Computed values

Q: What does r2SCAN give for monoclinic GaInK2Br4 (P2/m)?
A: The r2SCAN gap without SOC is 2.85 eV.

Task: estimate the r2SCAN result for orthorhombic ZnFr2Se2 (Ibam).
Answer: r2SCAN gap without SOC 2.35 eV

Task: estimate the r2SCAN result for cubic ZrFe2Si (Fm-3m).
Answer: r2SCAN gap without SOC 0.78 eV

Task: estimate the r2SCAN result for monoclinic C10H12N2 (P2_1/c).
Answer: r2SCAN gap without SOC 4.25 eV

Task: estimate the r2SCAN result for triclinic Sr2MgZn2Sn2P4O16 (P1).
Answer: r2SCAN gap without SOC 2.15 eV

Q: What does r2SCAN give for SbBO3 (P-1)?
A: The r2SCAN gap without SOC is 3.21 eV.

Q: What does r2SCAN give for Na2LiRhH4 (Cmcm)?
A: The r2SCAN gap without SOC is 0.92 eV.

Task: estimate the r2SCAN result for trigonal PtFrIO6 (P312).
Answer: r2SCAN gap without SOC 2.50 eV

Task: estimate the r2SCAN result for monoclinic InNa4SbO6 (C2).
Answer: r2SCAN gap without SOC 3.12 eV

Q: What does r2SCAN give for rhombohedral zinc orthogermanate (R-3)?
A: The r2SCAN gap without SOC is 2.73 eV.
In the lab, it shows a band gap of 4.9 eV (300 K).

Q: What does r2SCAN give for skutterudite Co2Ge3Se3?
A: The r2SCAN gap without SOC is 0.74 eV.

Task: estimate the r2SCAN result for monoclinic HfGaInF6 (C2).
Answer: r2SCAN gap without SOC 3.84 eV

Task: estimate the r2SCAN result for CdNiF6 (R-3).
Answer: r2SCAN gap without SOC 2.15 eV

Task: estimate the r2SCAN result for monoclinic Ga6CaSe10 (C2).
Answer: r2SCAN gap without SOC 1.94 eV

Task: estimate the r2SCAN result for Tl2Sr3Cl8 (C2/m).
Answer: r2SCAN gap without SOC 4.85 eV

Task: estimate the r2SCAN result for Ca2LaTaO6 (C2/m).
Answer: r2SCAN gap without SOC 3.94 eV

Q: What does r2SCAN give for monoclinic C4H12Br4PtS2 (P2_1/c)?
A: The r2SCAN gap without SOC is 1.97 eV.

Q: What does r2SCAN give for Ba2GeSe5 (P21/c)?
A: The r2SCAN gap without SOC is 1.52 eV.

Q: What does r2SCAN give for vacancy-ordered double perovskite rubidium hexabromotitanate(IV)?
A: The r2SCAN gap without SOC is 1.70 eV.

Task: estimate the r2SCAN result for orthorhombic dicalcium germanide.
Answer: r2SCAN gap without SOC 0.60 eV

Q: What does r2SCAN give for rhombohedral ordered Ba0.5Sr0.5Cl2 (R-3m)?
A: The r2SCAN gap without SOC is 5.93 eV.

Task: estimate the r2SCAN result for triclinic C19H15BrN2O (P-1).
Answer: r2SCAN gap without SOC 1.81 eV

Task: estimate the r2SCAN result for trigonal CeAg2K3Cl9 (P-3m1).
Answer: r2SCAN gap without SOC 0.24 eV

Q: What does r2SCAN give for monoclinic Sn2CdBaF8 (P2/m)?
A: The r2SCAN gap without SOC is 3.19 eV.

Task: estimate the r2SCAN result for triclinic Na4TeO5 (P-1).
Answer: r2SCAN gap without SOC 2.90 eV

Q: What does r2SCAN give for Li4P4O8N4H4·4H2O (P-1)?
A: The r2SCAN gap without SOC is 5.25 eV.

Q: What does r2SCAN give for monoclinic WCaN3 (C2/m)?
A: The r2SCAN gap without SOC is 0.85 eV.

Task: estimate the r2SCAN result for monoclinic Al2Na2TeS3 (C2).
Answer: r2SCAN gap without SOC 3.76 eV

Task: estimate the r2SCAN result for trigonal BiCaKBr6 (P-31c).
Answer: r2SCAN gap without SOC 4.16 eV

Task: estimate the r2SCAN result for triclinic C13H15N3O2 (P-1).
Answer: r2SCAN gap without SOC 2.53 eV

Q: What does r2SCAN give for monoclinic PdTeO3 (P2_1/m)?
A: The r2SCAN gap without SOC is 0.79 eV.

Task: estimate the r2SCAN result for Fr2CaBr4 (I4/mmm).
Answer: r2SCAN gap without SOC 4.84 eV